Calculated properties

- Ag12Ti5SnS18 [C222_1, No. 20]: HSE06 hybrid DFT calculated band gap with spin-orbit coupling 1.07 eV
- B6Sb [P-3m1, No. 164]: r2SCAN meta-GGA volume 12.7 Å³/atom
- W2N3 [P63/mcm], (10-12) surface: r2SCAN meta-GGA work function 4.69 eV
- ZnSc3GaAl2O10 [P2/m, No. 10]: r2SCAN meta-GGA mean surface energy of the equilibrium shape 0.70 J/m², share of the equilibrium shape on its main form of face 64 %, flatness of the equilibrium shape 3.28, elongation of the equilibrium shape 1.04, sphericity of the equilibrium shape 0.70, formation energy of a 5 nm particle -3.080 eV per atom